Within PBEsol+SOC, tetragonal UNiGa5 (space group No. 123) (remark: not the ground state; doubtful) is found to have a maximum local spin moment of 0.594 μ_B.
monoclinic Na2InFeO4 (space group No. 10) was studied in r2SCAN, where its maximum local spin moment equals 4.104 μ_B.
cubic CsNaMnH6 (space group No. 216) was studied in PBEsol, where its maximum local spin moment equals 3.050 μ_B, its E_MCA (positive: easy axis, negative: easy plane) equals 0.000 meV/atom, its magnetocrystalline anisotropy energy density (positive for an easy axis) equals 0.000 MJ/m³ and its orbital contribution to the magnetic moment of the most magnetic element equals -0.003 μ_B.
Within AK13, tetragonal Ba2CuSi2O7 (space group No. 113) is found to have a maximum local spin moment of 0.682 μ_B.
Within HSE06, tetragonal Mg4FeSTe4 (space group No. 82) is found to have a maximum local spin moment of 3.544 μ_B.
Within PBEsol, La2NiPtO6 (space group C2/m) (spins up-up-down) is found to have a maximum local spin moment of 1.384 μ_B and a total energy relative to the ferromagnetically initialised calculation of -6.980 meV per Ni atom.
monoclinic Cr2AlInSe6 (space group No. 8) (spins ferromagnetic) was studied in TM, where its maximum local spin moment equals 3.017 μ_B.
Within PBEsol+U, trigonal Li14Mn2O9 (space group No. 147) (+3% biaxial strain in the (0001) plane) is found to have a maximum local spin moment of 4.473 μ_B.
monoclinic K6Fe2O5 (space group No. 8) (+0.8% uniaxial strain along [001]) was studied in PBEsol, where its maximum local spin moment equals 3.181 μ_B, its energy difference ΔE with respect to the unstrained lattice equals 0.087 meV/atom and its uniaxial stress (tension positive) equals 0.270 GPa.
hexagonal NpBr3 (space group No. 176) (+0.8% biaxial strain in the (0001) plane) was studied in r2SCAN, where its maximum local spin moment equals 3.977 μ_B, its energy difference ΔE with respect to the unstrained lattice equals 0.272 meV/atom and its average in-plane stress (σxx + σyy)/2 (tensile > 0) equals 0.236 GPa.
Within PBEsol, monoclinic Mg2MnWO6 (space group No. 14) (spins alternating (001) planes) is found to have a maximum local spin moment of 4.193 μ_B and a total energy relative to the ferromagnetically initialized calculation of -21.63 meV per Mn atom.
Within r²SCAN-L, tetragonal Rb2CoF4 (space group No. 139) (+2% uniaxial strain along [110]) is found to have a maximum local spin moment of 2.723 μ_B.